Calculated properties

At the transition-state theory on HSE06-D3(BJ)//r²SCAN+rVV10 level, the reaction RuO4 → RuO4* (with its Ru=O added across a bond of the surface's Si, which opens) on (101)-oriented α-cristobalite SiO₂ capped with 4.9 OCH₃ per nm² of surface (surface cell area 1.63 nm², p = 10 Pa) (remark: r2SCAN+rVV10 missed its lab check on sticking probabilities; with estimated vibrations) shows a log10 of the first-order rate constant for reaction of the adsorbed species, in s⁻¹, at 250 °C of -9.2.

According to transition-state theory on optB88-vdW//r²SCAN+rVV10, the reaction O-H* + SiMe2(C2H4CF3)(NMe2) → O-SiMe2(C2H4CF3)* + HNMe2 (SiMe2(C2H4CF3)(NMe2) = (dimethylamino)dimethyl(3,3,3-trifluoropropyl)silane) on amorphous HfO2 with 6.7 OH per nm² (1.19 nm² cell, gas at 10 Pa) (remark: r2SCAN+rVV10 missed its lab check on sticking probabilities; a higher saddle may lie on the way; an upper limit; one patch of a glass that a learned potential made) has an Arrhenius activation energy at 250 °C, relative to the adsorbed state of 0.91 eV, a log10 of the first-order rate constant for reaction of the adsorbed species, in s⁻¹, at 250 °C of 3.4 and a log10 of the reactive sticking probability at 250 °C of -4.3.

According to transition-state theory on optB88-vdW//r²SCAN+rVV10, (benzene)(1,3-cyclohexadiene)ruthenium adsorbed on a full inhibitor layer of butanethiol (bound by BuSH → C4H9S* + ½ H2; 6.1 per nm²) on bare Cu(111) (1.48 nm² cell) (remark: not checked against measurements; with estimated vibrations) has a 150 °C rate constant for desorption as the intact molecule, as log10(k/s⁻¹) of 12.9.

At the r²SCAN+rVV10 level, the reaction Ru(tmm)(CO)3 → Ru(tmm)(CO)2* + CO* (Ru(tmm)(CO)3 = tricarbonyl(trimethylenemethane)ruthenium) at a full inhibitor layer of benzoic acid (bound by PhCOOH → C7H5O2* + ½ H2; 1.9 per nm²), less one molecule per cell, on clean (0001) surface of ruthenium (simulation cell cross-section 1.57 nm²) (remark: not checked against measurements; from a constrained structure, not a true saddle) shows a transition-state energy referenced to the reactants at infinite separation of -3.80 eV, a ΔE‡ (from the adsorbed state) of 0.20 eV and a shift of the transition-state energy by the inhibitor, inhibited less uninhibited surface, each at its best site of 0.13 eV.

According to transition-state theory on r²SCAN+rVV10, the reaction HfCl4 → HfCl3* + Cl* at a full inhibitor layer of acetone (bound by acetone → C3H5O* + ½ H2; 4.7 per nm²), less one molecule per cell, on clean (110) surface of tungsten (surface cell area 1.48 nm², p = 10 Pa) (remark: not checked against measurements; a lower path may exist; from a constrained structure, not a true saddle; no saddle was found; the product can fall back, so it assumes a further step that takes 1 s; with estimated vibrations) has a common logarithm of the net per-site reaction rate in s⁻¹ at 150 °C, competition from other reactions ignored of -4.1, a common logarithm of the net per-site reaction rate in s⁻¹ at 250 °C, competition from other reactions ignored of -6.0 and a common logarithm of the net per-site reaction rate in s⁻¹ at 350 °C, competition from other reactions ignored of -7.3.

At the transition-state theory on r²SCAN+rVV10 level, bis(N,N'-diisopropylacetamidinato)manganese adsorbed on a full inhibitor layer of aniline (bound by aniline → C6H6N* + ½ H2; 4.5 per nm²), less one molecule per cell, on bare TiN(100) (1.78 nm² cell) (remark: not checked against measurements; with estimated vibrations) shows an activation energy for molecular desorption from the Arrhenius equation at 250 °C of 0.81 eV, a log10(A_des / s⁻¹) for molecular desorption at 250 °C of 20.7, a 150 °C rate constant for desorption as the intact molecule, as log10(k/s⁻¹) of 11.1 and a 250 °C rate constant for desorption as the intact molecule, as log10(k/s⁻¹) of 12.9.

According to HSE06-D3(BJ)//r²SCAN+rVV10, the reaction N-H* + Ru(dmbd)(CO)3 → N-Ru(CO)3(dmbd·H)* (Ru(dmbd)(CO)3 = tricarbonyl(2,3-dimethylbutadiene)ruthenium) on amorphous Si₃N₄ bearing 4.3 fluorine atoms and 4.3 NH groups per square nanometer (simulation cell cross-section 1.16 nm²) (remark: not checked against measurements; its edge-sharing tetrahedra may be unusually reactive; one patch of a glass that a learned potential made; the slab has a lower form) has a reaction energy to the adsorbed products, relative to the separated reactants of -0.18 eV.

According to ωB97M-V//r²SCAN+rVV10, MoO2Cl2 adsorbed on a full inhibitor layer of (dimethylamino)dimethyl(3,3,3-trifluoropropyl)silane (bound by SiMe2(C2H4CF3)(NMe2) + H* → SiC5H10F3* + C2H7N; 1.8 per nm²), less one molecule per cell, on amorphous Al₂O₃ surface with an OH density of 7.2 nm⁻² (simulation cell cross-section 1.11 nm²) (remark: not checked against measurements; one patch of a glass that a learned potential made; the slab has a lower form) has a molecular ΔE_ads (negative for binding) of -1.45 eV.

At the transition-state theory on r²SCAN+rVV10 level, the reaction Al(iBu)3 → C12H26Al* + H* (by C-H scission; Al(iBu)3 = triisobutylaluminium) at a full inhibitor layer of butanethiol (bound by BuSH → C4H9S* + ½ H2; 5.9 per nm²), less one molecule per cell, on clean (110) surface of molybdenum (surface cell area 1.54 nm², p = 10 Pa) (remark: not checked against measurements; an unconfirmed saddle; with estimated vibrations) shows an Arrhenius activation energy at 250 °C, relative to the adsorbed state of 1.16 eV, a log10 of the attempt frequency for reaction from the adsorbed state in s⁻¹ at 250 °C of 11.9, a log10 of the first-order rate constant for reaction of the adsorbed species, in s⁻¹, at 250 °C of 0.7, a base-10 logarithm of the reverse rate coefficient in s⁻¹ at 250 °C of 5.0 and a log10 of the reactive sticking probability at 250 °C of -13.6.